Computed values

DFT (r2SCAN) predicts that NpCaNa2F8 (I-4m2) has an energy offset ΔE to the next same-spin valence band of 0.00 eV and an absolute energy difference between the majority- and minority-spin VBMs of 2.62 eV.

r²SCAN+U+rVV10 predicts that WK2OCl5 (I4mm) has an energy offset ΔE to the next same-spin valence band of 0.34 eV.